Calculated properties

We ran r2SCAN+rVV10 on Ba<sub>6</sub>Br<sub>5</sub>Ga (space group C2/m) and found that its Ba 5d contribution to N(E<sub>F</sub>) in states per eV per Ba atom is 0.62, its Ga 4s contribution to N(E<sub>F</sub>) in states per eV per Ga atom is 0.016, its Ga 4p contribution to N(E<sub>F</sub>) in states per eV per Ga atom is 0.29 and its Br 4p contribution to N(E<sub>F</sub>) in states per eV per Br atom is 0.031.
When Al<sub>3</sub>CoTa<sub>2</sub> (space group R-3m) is calculated with r2SCAN, the heat of formation is -0.43 eV atom⁻¹.
When Al<sub>4</sub>Ir<sub>5</sub>Ti (space group P4/mmm) is calculated with r2SCAN, the reflectivity at 450 nm is 45 %, the reflectivity at 550 nm is 43 %, the reflectivity at 633 nm is 46 % and the reflectivity at 650 nm is 47 %.
When I<sub>5</sub>PtTl<sub>2</sub> (space group Fmmm) is calculated with r2SCAN+rVV10, the σ<sub>abs</sub>/V for a small spherical nanoparticle in water at λ = 400–700 nm is 6.5 μm²/μm³ and the σ<sub>abs</sub>/V for a small spherical nanoparticle in water at λ = 700–1350 nm is 9.1 μm²/μm³.
We ran r2SCAN on CoNb<sub>2</sub>Pt<sub>5</sub> (space group Amm2) and found that its heat of formation is -0.62 eV atom⁻¹.
We ran r2SCAN on Bi<sub>2</sub>HfMgPd<sub>2</sub> (space group I-42d) and found that its bulk elastic modulus is 96 GPa.
When FeNb<sub>2</sub>V<sub>3</sub> (space group P6<sub>3</sub>/mmc) is calculated with r2SCAN, the interband imaginary permittivity ε″ at 0.5 eV is 62, the interband imaginary permittivity ε″ at 0.75 eV is 54, the interband imaginary permittivity ε″ at 1 eV is 45, the interband imaginary permittivity ε″ at 1.25 eV is 42, the interband imaginary permittivity ε″ at 1.5 eV is 41 and the interband imaginary permittivity ε″ at 2 eV is 36.
We ran r2SCAN+rVV10 on TlInCl2 (space group P4mm) and found that its m<sub>e</sub>* is 0.39 m_0.
We ran r2SCAN+rVV10 on MnSe<sub>6</sub>Tl<sub>2</sub>Zr<sub>2</sub> (space group C2/m) and found that its largest local spin moment inside an integration sphere is 4.38 Bohr magnetons.
When Pt<sub>2</sub>Sn<sub>2</sub>Sr (space group P2<sub>1</sub>/m) is calculated with r2SCAN, the unscreened Drude ħω_p is 4.24 eV, the smallest eigenvalue of the unscreened plasma frequency tensor is 3.00 eV, the energy of the lowest-lying plasmon is 12.12 eV, the quasi-static Q<sub>LSPR</sub> (−ε<sub>1</sub>/ε<sub>2</sub>) at 633 nm is 0.72, the opaque-surface solar absorptance α<sub>sol</sub> is 36 % and the visible light transmittance of a 10 nm film is 33 %.
We ran r2SCAN on CoCu<sub>2</sub> (space group Cmcm) and found that its DOS at E<sub>F</sub> is 0.49 per eV per atom.
We ran r2SCAN on B<sub>7</sub>Co<sub>4</sub>Nb<sub>3</sub> (space group Cmcm) and found that its d ln M/d ln V is 5.23 and its incompressibility K is 296 GPa.